First-principles data

According to r²SCAN, ReMoWTiS<sub>8</sub> in No. 25 (remark: doubtful: it includes the strain energy of another functional's geometry) has a mixing enthalpy with respect to Pmm2 W<sub>2</sub>MoReS<sub>8</sub> and Pmm2 Ti<sub>2</sub>MoReS<sub>8</sub> of -64.92 meV/atom.